DFT results

With PBEsol, we obtain for a (110) slab of Ta2AuAl in P4mm, No. 99 (t_film = 6.0 Å) a calculated bandgap energy of 0.00 eV.